Calculated properties

[transition-state theory on HSE06-D3(BJ)//r2SCAN+rVV10] a-HfO2 with an OH site density of 6.7 sites/nm², ZrCl4 adsorbed on a full inhibitor layer of (dimethylamino)trimethylsilane (bound by SiMe3(NMe2) + H* → SiC3H9* + C2H7N; 2.5 per nm²), less one molecule per cell,, in-plane cell area 1.19 nm² (remark: not checked against measurements; one patch of a glass that a learned potential made; with estimated vibrations): Arrhenius E_a for molecular desorption at 250 °C = 2.46 eV, decadic logarithm of the molecular desorption rate constant in s⁻¹ at 150 °C = -10.2, decadic logarithm of the molecular desorption rate constant in s⁻¹ at 250 °C = -4.6, decadic logarithm of the molecular desorption rate constant in s⁻¹ at 350 °C = -0.8
[transition-state theory on r2SCAN+rVV10] bare (100) face of TiN, MoCl5 adsorbed on a full inhibitor layer of octylphosphonic acid (bound by OctPO3H2 → PC8H18O3* + ½ H2; 5.0 per nm²), in-plane cell area 1.78 nm² (remark: not checked against measurements; the adsorbed precursor is ionized, so this holds only at about one per cell; with estimated vibrations): Arrhenius E_a for molecular desorption at 400 °C = 1.11 eV, log10 of the frequency factor for molecular desorption in s⁻¹ at 400 °C = 16.8, decadic logarithm of the molecular desorption rate constant in s⁻¹ at 250 °C = 6.2, decadic logarithm of the molecular desorption rate constant in s⁻¹ at 400 °C = 8.6, decadic logarithm of the molecular desorption rate constant in s⁻¹ at 550 °C = 10.1